Computed values

Crystal  Symmetry  Functional  Atomic volume [Å^3/atom]
Si<sub>3</sub>P<sub>4</sub>  No. 220  DFT (PBE)  19